First-principles data

HfZrO$_{4}$ (hafnium zirconate) [Pc], Ta$_{Hf}$–Sc$_{Hf}$, polar orthorhombic polymorph, (001) planes occupied alternately by hafnium and zirconium, defect with net charge +1, electron spin 1/2 and symmetry close to C1 | DD-PBE0 on HSE06 geometries | summed spin population Σρ(Hf) -0.01 electrons | summed spin population Σρ(O) 1.04 electrons | summed spin population Σρ(Sc) -0.01 electrons | summed spin population Σρ(Ta) 0.00 electrons | summed spin population Σρ(Zr) -0.02 electrons
ferroelectric orthorhombic hafnium dioxide, N$_{O}$–N$_{O}$, S = 1/2 center of charge +3 and roughly C1 symmetry, on one O site coordinated by 3 Hf at 2.10 Å on average and another by 4 Hf at 2.18 Å on average | DD-PBE0 on HSE06 geometries (remark: the electron may be partly the host's own) | summed spin population Σρ(Hf) 0.10 electrons | summed spin population Σρ(N) 0.78 electrons | summed spin population Σρ(O) 0.12 electrons